Crystal; Space group; Case; Functional; Remark; Result
Ag2Se; P212121; (100) surface plane, slab thickness = 9.0 Å; PBEsol; -; "mean nearest-neighbour (NN) spacing 2.545 angstrom; slab thickness d between the centres of the outermost atoms 8.843 angstrom; shortest nearest-neighbor distance 2.471 angstrom"
tetragonal WSi2; -; (110) surface plane, slab thickness = 6.9 Å; PBE; -; "mean nearest-neighbour (NN) spacing 2.541 angstrom; slab thickness d between the centres of the outermost atoms 4.672 angstrom; shortest nearest-neighbor distance 2.515 angstrom"
Pd4S; P-421c; (100) surface plane, slab thickness = 5.1 Å; PBEsol; -; "mean nearest-neighbour (NN) spacing 2.265 angstrom; slab thickness d between the centres of the outermost atoms 4.223 angstrom; shortest nearest-neighbor distance 2.253 angstrom"
NiVSi; F-43m; (110) surface plane, slab thickness = 5.8 Å; PBE; -; "mean nearest-neighbour (NN) spacing 2.317 angstrom; slab thickness d between the centres of the outermost atoms 3.963 angstrom; shortest nearest-neighbor distance 2.287 angstrom"
WSiC2; R3m; (11-20) surface, 9.3 Å film; PBEsol; -; "mean nearest-neighbour (NN) spacing 1.894 angstrom; slab thickness d between the centres of the outermost atoms 8.013 angstrom; shortest nearest-neighbor distance 1.799 angstrom"
ZnZr2; I4/mmm; (100) surface plane, slab thickness = 6.6 Å; PBE; -; "mean nearest-neighbour (NN) spacing 2.918 angstrom; slab thickness d between the centres of the outermost atoms 4.948 angstrom; shortest nearest-neighbor distance 2.900 angstrom"
MgZn3S4; P3m1; (11-20) surface, 5.7 Å film; PBEsol; -; "mean nearest-neighbour (NN) spacing 2.283 angstrom; slab thickness d between the centres of the outermost atoms 4.261 angstrom; shortest nearest-neighbor distance 2.233 angstrom"
TiSi; -; (110) surface slab, thickness ≈ 7 Å, B substituted for the outermost Si; PBE; -; "mean nearest-neighbour (NN) spacing 2.276 angstrom; thickness t measured between outermost atomic centres 4.811 angstrom; distance from a substituted site to the nearest host atom in the film 2.119 angstrom"
anatase-type IrO2; -; (110) surface plane, slab thickness = 5.5 Å; r2SCAN; -; "mean nearest-neighbour (NN) spacing 1.864 angstrom; slab thickness d between the centres of the outermost atoms 3.645 angstrom; shortest nearest-neighbor distance 1.852 angstrom"
W2SiGe3; Amm2; (010) surface plane, slab thickness = 9.4 Å; PBE; -; "mean nearest-neighbour (NN) spacing 2.571 angstrom; slab thickness d between the centres of the outermost atoms 7.471 angstrom; shortest nearest-neighbor distance 2.524 angstrom"
CoRh; P63/mmc; (10-10) surface plane, slab thickness = 9.2 Å; PBE; -; "mean nearest-neighbour (NN) spacing 2.521 angstrom; slab thickness d between the centres of the outermost atoms 8.250 angstrom; shortest nearest-neighbor distance 2.482 angstrom"
WHfC; -; (11-20) surface slab, thickness ≈ 8 Å, Nb substituted for the outermost Hf; PBEsol; -; "mean nearest-neighbour (NN) spacing 2.097 angstrom; thickness t measured between outermost atomic centres 6.132 angstrom; distance from a substituted site to the nearest host atom in the film 2.094 angstrom"
Pd; Fm-3m; (001) surface plane, slab thickness = 3.9 Å; PBEsol; -; "mean nearest-neighbour (NN) spacing 2.690 angstrom; slab thickness d between the centres of the outermost atoms 1.867 angstrom; shortest nearest-neighbor distance 2.690 angstrom"
orthorhombic GeSe; -; nanosheet, 3L; rev-vdW-DF2; -; "mean nearest-neighbour (NN) spacing 2.565 angstrom; thickness t measured between outermost atomic centres 13.68 angstrom; average layer spacing d_avg 5.544 angstrom"
AlGa5N6; P31m; (10-10) surface plane, slab thickness = 14.4 Å; PBE; -; "mean nearest-neighbour (NN) spacing 1.914 angstrom; slab thickness d between the centres of the outermost atoms 12.89 angstrom; shortest nearest-neighbor distance 1.849 angstrom"
Ni2FeMn; I-4m2; (100) surface plane, slab thickness = 3.5 Å; PBEsol; not the ground state; "mean nearest-neighbour (NN) spacing 2.346 angstrom; slab thickness d between the centres of the outermost atoms 2.601 angstrom; shortest nearest-neighbor distance 2.270 angstrom"
Ga5P2As3; Imm2; (100) surface plane, slab thickness = 5.9 Å; r2SCAN; -; "mean nearest-neighbour (NN) spacing 2.376 angstrom; slab thickness d between the centres of the outermost atoms 4.469 angstrom; shortest nearest-neighbor distance 2.321 angstrom"
TiIrO4; Cmmm; (100) surface, 9.6 Å film; PBEsol; -; "mean nearest-neighbour (NN) spacing 1.919 angstrom; slab thickness d between the centres of the outermost atoms 8.779 angstrom; shortest nearest-neighbor distance 1.843 angstrom"
Si2CGe; P-4m2; (100) surface plane, slab thickness = 5.2 Å; PBEsol; -; "mean nearest-neighbour (NN) spacing 2.066 angstrom; slab thickness d between the centres of the outermost atoms 4.751 angstrom; shortest nearest-neighbor distance 1.870 angstrom"
PdTeSe; P3m1; (11-20) surface plane, slab thickness = 9.7 Å; PBEsol; -; "mean nearest-neighbour (NN) spacing 2.505 angstrom; slab thickness d between the centres of the outermost atoms 7.447 angstrom; shortest nearest-neighbor distance 2.441 angstrom"
Ta3Ge5Si; C2; (001) surface plane, slab thickness = 20.3 Å; PBE; -; "mean nearest-neighbour (NN) spacing 2.614 angstrom; slab thickness d between the centres of the outermost atoms 18.88 angstrom; shortest nearest-neighbor distance 2.531 angstrom"
α-AgGaO2; R-3m; (10-10) surface, 5.2 Å film; PBEsol; -; "mean nearest-neighbour (NN) spacing 1.904 angstrom; slab thickness d between the centres of the outermost atoms 5.973 angstrom; shortest nearest-neighbor distance 1.742 angstrom"
CuNaCl2; P3m1; (11-20) surface plane, slab thickness = 4.1 Å; PBE; -; "mean nearest-neighbour (NN) spacing 2.343 angstrom; slab thickness d between the centres of the outermost atoms 2.389 angstrom; shortest nearest-neighbor distance 2.247 angstrom"
Si3N4; -; (0001) surface slab, thickness ≈ 7 Å, As substituted for the outermost N; LDA; -; "mean nearest-neighbour (NN) spacing 1.781 angstrom; thickness t measured between outermost atomic centres 8.214 angstrom; distance from a substituted site to the nearest host atom in the film 2.795 angstrom"
Hg2GeO4; Fddd; sheet, 1 layer; PBE+D3(BJ); -; "mean nearest-neighbour (NN) spacing 1.840 angstrom; thickness t measured between outermost atomic centres 2.259 angstrom; lattice constant a 5.693 angstrom; lattice parameter b 11.51 angstrom"
marcasite-type FeSe2; -; (100) surface plane, slab thickness = 7.1 Å; r2SCAN; doubtful; "mean nearest-neighbour (NN) spacing 2.270 angstrom; slab thickness d between the centres of the outermost atoms 6.850 angstrom; shortest nearest-neighbor distance 2.225 angstrom"
CuAl; P-6m2; (11-20) surface plane, slab thickness = 8.4 Å; PBE; -; "mean nearest-neighbour (NN) spacing 2.499 angstrom; slab thickness d between the centres of the outermost atoms 7.081 angstrom; shortest nearest-neighbor distance 2.472 angstrom"
Cu; -; (001) surface slab, thickness ≈ 11 Å, Co substituted for the outermost Cu; PBE; -; "mean nearest-neighbour (NN) spacing 2.544 angstrom; thickness t measured between outermost atomic centres 9.012 angstrom; distance from a substituted site to the nearest host atom in the film 2.531 angstrom"
WNbO4; Cmmm; (100) surface plane, slab thickness = 7.0 Å; PBE; -; "mean nearest-neighbour (NN) spacing 1.952 angstrom; slab thickness d between the centres of the outermost atoms 6.938 angstrom; shortest nearest-neighbor distance 1.876 angstrom"
rock salt ZrN; -; (001) surface plane, slab thickness = 15.9 Å; PBEsol; -; "mean nearest-neighbour (NN) spacing 2.243 angstrom; slab thickness d between the centres of the outermost atoms 13.79 angstrom; shortest nearest-neighbor distance 2.160 angstrom"
W2MoSi6; C2/m; (001) surface, 17.9 Å film; PBE; -; "mean nearest-neighbour (NN) spacing 2.572 angstrom; slab thickness d between the centres of the outermost atoms 17.03 angstrom; shortest nearest-neighbor distance 2.457 angstrom"
PdSi; Pmmn; (001) surface plane, slab thickness = 15.0 Å; PBEsol; -; "mean nearest-neighbour (NN) spacing 2.440 angstrom; slab thickness d between the centres of the outermost atoms 13.13 angstrom; shortest nearest-neighbor distance 2.368 angstrom"